First-principles data

| Formula | Space group | Case | Functional | Calculated electronic band gap [eV] |
|---|---|---|---|---|
| cubic GaH6KNa2 | Fm-3m | - | evGW0@PBEsol | 3.38 |
| Al2ScCd | I4/mmm | - | GGA-PBEsol | 0.00 |
| Au2Ag3 | - | (100) film, about 10 Å thick, with Zn for the outermost Ag | HSEsol | 0.00 |
| orthorhombic Ni3V | Pmmn | - | HSE12 | 0.00 |
| cubic MgRhRuZr(110) | F-43m | 8.9 Å film | HSE03 | 0.00 |
| tetragonal As4Sc5Se(110) | I4/m | 12.1 Å film | HSE | 0.00 |
| tetragonal Bi2CoLa4(100) | I4/mmm | 7.4 Å film | HISS | 0.00 |
| tetragonal Co8Fe4GeSi3 | P4/mmm | - | GGA-PBEsol | 0.00 |